{"compound": "amorphous InGaZnO₄ (quenching rate = 270 K/ps) with one O atom replaced by F", "system": "at an O site originally bonded to Ga at 1.84 Å, Zn at 2.05 Å, In at 2.14 Å, Zn at 2.18 Å", "method": "HSE06 (relaxed in HSE06)", "remark": "a learned potential made the glass; not checked against measurements; one site in one model", "incorporation energy of ½F₂ into the O vacancy (initial charge 0, final charge +1, Fermi energy at the CBM, negative if exothermic) [eV]": -4.32, "incorporation energy of ½F₂ into the O vacancy (initial charge +2, final charge +1, Fermi energy at the CBM, negative if exothermic) [eV]": -5.56}